Calculated properties

p(2×1)-O/Mo(110) (0.5 ML, threefold hollow), C atom (in C5H7O2; bonded to 3 H and C; one of 2 alike) of reacted acetylacetone (enol) (split into C5H7O2 (on Mo) and H (on Mo)), surface coverage 0.89 nm⁻²; RPBE ΔSCF on r2SCAN+rVV10 geometries (remark: not checked against measurements; other products may be lower); core-level C 1s binding-energy shift (relative to C bonded to 3 H and C in gaseous Hacac, 1.49 Å from its heavy neighbour, after adding the adsorbate-free surface's work function) -1.02 eV
Cu<sub>2</sub>O(100) with 5.6 bridging OH/nm² (model of native copper oxide), reaction C4H9S* + H2O → BuSH + OH* at a full inhibitor layer of butanethiol (bound by BuSH + OH* → C4H9S* + H2O; 5.6 per nm²), 1.43 nm² supercell, gas pressure 10 Pa; transition-state theory on HSE06-D3(BJ)//r2SCAN+rVV10 (remark: r2SCAN+rVV10 missed its lab check on layers' densities and losses); Arrhenius activation energy referenced to the adsorbed state at 250 °C 2.14 eV; log10 of the rate constant from the adsorbed state in s⁻¹ at 250 °C -10.9; log10 of the reactive sticking probability at 250 °C -23.8